{"formula": "α-cristobalite SiO2(101) with 4.9 single silanols per nm²", "case": "etch step (*O)3SiF + CH3F(g) → (*O)2SiF2 + *OCH3 (CH3F breaking the Si-O back bond), 1.63 nm² cell", "xc": "r2SCAN+rVV10", "Si-F distance at the transition state (a bond that the reaction forms) [Å]": 1.71, "O-C distance at the transition state (a bond that the reaction forms) [Å]": 2.19, "scissile F–C bond length in the transition structure [Å]": 2.09, "scissile Si–O bond length in the transition structure [Å]": 1.74, "ν_imag(TS) (lower bound) [cm⁻¹]": 455}
{"formula": "Si(111) covered by 1 ML H (one per top Si atom)", "case": "etch step (*Si)SiH2F + HF(g) → *SiH + SiH2F2(g) (HF breaking the last Si-Si back bond), 1.15 nm² cell", "xc": "r2SCAN+rVV10", "Si-F separation at the saddle point (bond formed in the reaction) [Å]": 1.95, "Si-H separation at the saddle point (bond formed in the reaction) [Å]": 1.78, "r(F-H) at the TS, bond broken [Å]": 1.23, "Si-Si interatomic distance at the saddle point, a bond the reaction breaks [Å]": 2.63, "lower bound on ν‡, the imaginary frequency at the saddle point [cm⁻¹]": 988}